Task: estimate the GGA-PBEsol result for orthorhombic SnSi2O6 (space group #21) (fixed GeSi2O6 cell) (remark: doubtful).
Answer: hole mass (harmonic mean over directions) 2.074 m_e